Computed values

1. tetragonal HfPd2Ag (No. 123), neutral Ag antisite on the Hf site, 32-atom simulation cell, with respect to the elemental phases: r2SCAN+D3(BJ)-ATM+SOC (remark: doubtful: it includes the strain energy of another functional's geometry) formation energy 1.49 eV
2. trigonal Hf2CoNi2Si4 (No. 156), neutral Hf-site vacancy (next to 3 Co), 36-atom simulation cell, with respect to the elemental phases: DFT-PBEsol formation energy 3.08 eV
3. InZnBr3 (P1), neutral Zn-on-In antisite (site 2 of 2), 30-atom cell, from the pure elements: DFT-PBEsol formation energy 1.50 eV
4. TaZrS4 (P2/m), neutral Zr vacancy, 24-atom cell, from the pure elements: MACE-MPA-0 (machine-learned potential) (remark: doubtful: it includes the strain energy of another functional's geometry) formation energy 5.47 eV
5. monoclinic In5P4Sb (No. 8), neutral native Sb interstitial, 30-atom simulation cell, with respect to the elemental phases: r2SCAN+D3(BJ) formation energy 3.59 eV
6. CdHg3Zn2Te6 (Pm), neutral Hg vacancy (site 2 of 3), 24-atom cell, from the pure elements: DFT-HSE06 (remark: doubtful: it includes the strain energy of another functional's geometry) formation energy 2.31 eV
7. tetragonal MgWPd6 (No. 123), neutral Mg-site vacancy, 32-atom simulation cell, with respect to the elemental phases: DFT-PBEsol formation energy 3.07 eV
8. tetragonal Zn2Ga (No. 139), neutral Zn-site vacancy, 27-atom supercell, Ga-rich conditions: DFT-HSE06 (remark: doubtful: it includes the strain energy of another functional's geometry) formation energy 0.48 eV